Computed values

PdNi5Al6 in C2/m, (001) surface, 6.1 Å film; DFT (PBEsol); surface energy γ 1.83 J m⁻²
Cd3S2Se in P3m1, As substituting for Se (site 2 of 2), 1 in 6; DFT (PBEsol); lattice parameter a 4.170 Å; unit-cell edge length c 20.62 Å; average of the 4 shortest interatomic distances from the doping site 2.578 Å; per-atom volume change ΔV/V_0 -0.140 %
InBiBr6, neutral Bi-on-In antisite defect in a sheet, in-plane strain ε_xx = ε_yy = +2.4%, 32 atoms per cell; hybrid DFT (HSE06); IP 7.80 eV
Mo3WTa2(0 1 0) in No. 38, 9.2 Å slab; DFT (r2SCAN); WF 4.68 eV
WMoC in P21212, neutral W vacancy, 24-atom cell; DFT (PBE); mean density of states in a window of roughly ±0.4 eV centred on E_F 0.506 states/eV per atom
MgCdS2, (11-20) film, about 8 Å thick ({110} on the underlying cubic axes); HSE06@PBE; theoretical band gap 3.40 eV
Zn2CdSeTe2(11-20) in No. 156, 6.4 Å slab; DFT (PBEsol); IP 5.41 eV
TiSiC2(11-20) in No. 186, 4.8 Å slab; optB88-vdW; IP 4.43 eV
In2CO(11-20) in No. 187, 7.7 Å slab; DFT (LDA) (remark: doubtful: it includes the strain energy of another functional's geometry); surface energy γ 0.93 J m⁻²
Sn2CuCo in No. 164; DFT (PBEsol); ΔE_f -0.08 eV/atom
In2SeS, Sb on the S site in a sheet, 11.1% Sb-doped; DFT (PBEsol) (remark: doubtful); conduction band minimum below the vacuum level 5.73 eV
NiCoHfSi2(1 0 0) in No. 119, 3.7 Å slab; DFT (PBEsol); WF 4.43 eV